Computed values

| formula | symmetry | system | functional | remark | result |
|---|---|---|---|---|---|
| BaCaGeS4 | P21/m | - | mBJ | - | median energy of optical excitations 7.109 eV |
| cubic perovskite LaInO3 | - | - | r2SCAN | - | median energy of optical excitations 6.991 eV |
| Cd2Pb2Se3Te | P3m1 | keeping the Cd2Hg2Se3Te lattice | r2SCAN | - | median energy of optical excitations 4.520 eV |
| AuAlSnSe4 | I-4 | - | r2SCAN | - | median energy of optical excitations 4.415 eV |
| C4Te6 | P21/c | - | mBEEF | - | median energy of optical excitations 2.626 eV |
| VCoNiSi3 | R3m | - | TASK | - | median energy of optical excitations 2.840 eV |
| Mg2SnO3 | P2/m | - | r2SCAN | - | median energy of optical excitations 2.568 eV |
| InNbP2O8 | C2/m | pressure: 3 GPa | PBEsol | - | median energy of optical excitations 5.649 eV |
| orthorhombic perovskite CdTiO3 | Pnma | uniaxial strain ε = +0.8% along [001] | r2SCAN | - | median energy of optical excitations 5.503 eV; strain energy per atom 0.506 meV/atom; tension-positive uniaxial stress 2.025 GPa |
| Ag3CuS2 | I41/a | under biaxial strain of +0.8% in the (001) plane | PBEsol | - | median energy of optical excitations 3.331 eV; strain energy per atom 0.134 meV/atom; average in-plane stress (tensile positive) 0.240 GPa |
| BeHg2Te3 | Cmc21 | - | HSE06+BSE | - | median energy of optical excitations 3.023 eV |
| CaSiF6 | R-3 | +2% [0001] uniaxial strain, lateral dimensions fixed | HSE06+BSE | - | median energy of optical excitations 13.34 eV |
| InSnO3 | P-31m | - | mTASK | - | median energy of optical excitations 8.251 eV |
| Ba2ZrPbO6 | C2/m | - | HSE06 | - | median energy of optical excitations 9.308 eV |
| KMgBiCl6 | P312 | pressure: 3 GPa | r2SCAN | - | median energy of optical excitations 9.105 eV |
| AuRhO2 | R-3m | - | PBEsol | doubtful: two programs disagree under PBEsol | median energy of optical excitations 2.659 eV |